DFT results

## surface obtained from bare amorphous InGaZnO₄ by removing 12.0 O per nm² and filling the vacated sites with S, cell area 1.16 nm²
r2SCAN+rVV10 results
remark: a rebuilt layer, which a real surface needn't reach; from a provisional projection; one patch of a glass that a learned potential made; the slab may be too thin
mean S-Ga ICOHP (added S bonded to 1 Ga, 1 In and 2 Zn, with at least one of those over 0.6 Å above it): -4.83 eV
mean S-Ga bond order ICOBI (added S bonded to 1 Ga, 1 In and 2 Zn, with at least one of those over 0.6 Å above it): 0.67
mean S-In ICOHP (added S bonded to 1 Ga, 1 In and 2 Zn, with at least one of those over 0.6 Å above it): -2.79 eV
mean S-In bond order ICOBI (added S bonded to 1 Ga, 1 In and 2 Zn, with at least one of those over 0.6 Å above it): 0.41
mean S-Zn ICOHP (added S bonded to 1 Ga, 1 In and 2 Zn, with at least one of those over 0.6 Å above it): -1.76 eV
mean S-Zn bond order ICOBI (added S bonded to 1 Ga, 1 In and 2 Zn, with at least one of those over 0.6 Å above it): 0.28